formula & space group & method & a-axis lattice constant [Å] & cell length b [Å] & lattice parameter c [Å] & mass per unit volume [g/cm3] & avg. NN distance r_NN [Å] & cell angle beta (conventional cell) [degrees] \\
\hline
Ag₂Cd₂GaIn & No. 6 & r²SCAN & 5.541 & 3.076 & 7.049 & 8.663 & 2.850 & 94.08 \\